When a-Ge-Te-Se (33 at.% Te and 24 at.% Se, balance Ge) is calculated with r²SCAN+rVV10 (remark: a learned potential made the glass), the density is 5.110 g/cm³, the Young's modulus is 24.244 GPa, the mean coordination is 2.857, the mean bond length is 2.598 Å and the formation energy is -0.032 eV/atom.